Calculated properties

WSeO6 (space group P4mm) by PET-OMAD-S (machine-learned potential) => bulk elastic modulus 102 GPa